Computed values

r2SCAN+rVV10 run on Bi2Co2TiZr in P-4m2, tetragonal (remark: doubtful) finished: electron effective mass m* = 1.77 m₀
r2SCAN meta-GGA run on ZnK6Se4 in P63mc, hexagonal, under an applied pressure of 1 GPa finished: electron effective mass m* = 0.33 m₀
r2SCAN+D3(BJ) run on Sn2CO6 in C222, orthorhombic finished: electron effective mass m* = 0.42 m₀
DFT (PBEsol) run on Ga4CdZnSe8 in C2, monoclinic finished: electron effective mass m* = 0.13 m₀